crystal	case	method	remark	result
the gas-phase reaction Y(OEt)3 → YH(OEt)2 + MeCHO	-	transition-state theory on ωB97M(2)//PBE0-D3(BJ)	not checked against measurements; the saddle lies below the separated products	log10 of the high-pressure rate constant in s⁻¹ (200 °C) -7.8; log10 of the high-pressure rate constant in s⁻¹ (300 °C) -3.1; log10 of the high-pressure rate constant in s⁻¹ (400 °C) 0.3
V_O defect in amorphous In-Ga-Zn oxide, In/Ga/Zn = 2/1/3	162-atom supercell, sample 2, E_F at the CBM, referenced to ½O2	HISS	a learned potential made the glass; not checked against measurements; corrected for the glass's own relaxation	lowest formation energy plus long-range migration barrier (charge +2) 3.80 eV
adsorbate-free amorphous Al2O3	HfCl4 adsorbed on a full inhibitor layer of (dimethylamino)trimethylsilane (bound by SiMe3(NMe2) → SiC4H12N* + CH3*; 0.9 per nm²), surface cell area 1.11 nm²	transition-state theory on optB88-vdW//r2SCAN+rVV10	not checked against measurements; one patch of a glass that a learned potential made; with estimated vibrations	Arrhenius activation energy of molecular desorption (250 °C) 2.30 eV; log10 of the rate constant of molecular desorption in s⁻¹ (150 °C) -8.8; log10 of the rate constant of molecular desorption in s⁻¹ (250 °C) -3.5; log10 of the rate constant of molecular desorption in s⁻¹ (350 °C) 0.0
hydroxylated monoclinic HfO2(-111), with 2.3 terminal OH and 2.3 bridging OH per nm²	N atom (in C2H7N, which has no bond to the surface; bonded to H and 2 C; donating an H bond to O) of reacted Zr(NMe2)4 (split into C6H18N3Zr (on Hf and O) and C2H7N (with H from the slab, with no bond to the surface)), coverage 0.76 per nm²	PBEsol ΔSCF on r2SCAN+rVV10 geometries	not checked against measurements; other products may be lower	core-level N 1s binding-energy shift (relative to N bonded to 2 C and Zr in gaseous Zr(NMe2)4) 0.83 eV